When the reaction MoO2(acac)2 → MoO(acac)2* + O* (MoO2(acac)2 = bis(acetylacetonato)dioxomolybdenum) at a full inhibitor layer of bis(dimethylamino)dimethylsilane (bound by SiMe2(NMe2)2 → SiC6H17N2* + ½ H2; 2.0 per nm²) on bare Mo(110) (1.54 nm² cell) is calculated with rev-vdW-DF2//r²SCAN+rVV10 (remark: not checked against measurements; the inhibitors move aside, over an unknown barrier), the reaction energy to the adsorbed products, relative to the separated reactants is -0.63 eV.
We ran RPBE//rev-vdW-DF2 on the loss of one H atom from adsorbed CH3C(CH2)CH3 to the Ru(10-15) surface, leaving CH3C(CH)CH3* and H* (remark: not checked against measurements) and found that its reaction energy with each species adsorbed separately is -0.06 eV.